formula	system	method	remark	minimum Br-Ir distance between adsorbate Br and surface Ir [Å]	minimum H-bond length, adsorbate Br-H···O (H···acceptor distance) [Å]	maximum change in Br–H bond length upon adsorption [Å]
HBr/(2×2)-O/Ir(111) with a quarter monolayer of fcc-site O	non-dissociative adsorption, θ = 0.98 nm⁻²	r2SCAN+rVV10	at best metastable, as a reacted form is lower in r2SCAN+rVV10	2.62	1.93	0.038